Computed values

## Y3RuPt2InSn2 [Amm2]
r²SCAN results
5s-projected electron count per In site in the occupied bands: 1.1
DOS-weighted average of E − EF over occupied In 5s states: -5.91 eV
5p-projected electron count per In site in the occupied bands: 2.2
DOS-weighted average of E − EF over occupied In 5p states: -2.50 eV
5s-projected electron count per Sn site in the occupied bands: 1.3
DOS-weighted average of E − EF over occupied Sn 5s states: -7.83 eV